DFT results

We ran PET-OMAD-S (machine-learned potential) on ZrAu2SrSe4 (space group #44) and found that its cell volume per atom is 26 Å³ per atom.

When KNaPb7 (space group P3m1) is calculated with PET-OMat-S (machine-learned potential), the cell volume per atom is 36 Å³ per atom.